Compound; System; Method; Remark; N_broken (back bonds, per cell)
initially clean Pd(111) after adsorption of 5.1 Br atoms per nm²; 0.79 nm² cell; r2SCAN+rVV10; "its electronic state is in doubt; r2SCAN+rVV10's magnetism here may be an artefact"; 0
F-covered ZrN(100) at a coverage of 28.6 F atoms/nm², starting from the clean surface; 0.84 nm² cell; r2SCAN+rVV10; "a rebuilt layer, which a real surface needn't reach; its electronic state is in doubt; the slab may be too thin"; 28